Task: estimate the the single-layer tool (HSE06, on r2SCAN+rVV10's structure) result for Pb2InTe2I [Cmcm] (orbitals: I In Pb Te).
Answer: band gap of a free layer in HSE06 1.24 eV